With scalar-relativistic PBE0, we obtain for the Cu + Cu system (two neutral atoms in free space) (lowest electronic state found, head-on collision, vs. center-of-mass energy) (remark: not checked against measurements) a closest-approach distance at 1 eV of 1.694 Å, a closest-approach distance at 3 eV of 1.600 Å, a closest-approach distance at 10 eV of 1.425 Å, a closest-approach distance at 30 eV of 1.220 Å, a closest-approach distance at 100 eV of 0.975 Å and a closest-approach distance at 300 eV of 0.760 Å. Calculations on the ruthenium–bismuth neutral-atom pair in isolation (lowest electronic state found, head-on collision, vs. center-of-mass energy) with scalar-relativistic ωB97M-V (remark: not checked against measurements) yield a closest-approach distance at 300 eV of 1.009 Å, a closest-approach distance at 1000 eV of 0.755 Å and a closest-approach distance at 3000 eV of 0.553 Å. Calculations on an isolated pair of neutral Co and Ru atoms (lowest electronic state found, head-on collision, by centre-of-mass energy) with scalar-relativistic MP2 (remark: not checked against measurements) yield a closest-approach distance at 1000 eV of 0.601 Å and a closest-approach distance at 3000 eV of 0.4253 Å. With scalar-relativistic PBE0, we obtain for the neon–copper neutral-atom pair in isolation (lowest electronic state found, head-on collision, vs. center-of-mass energy) (remark: not checked against measurements) a closest-approach distance at 1000 eV of 0.4124 Å and a closest-approach distance at 3000 eV of 0.2699 Å.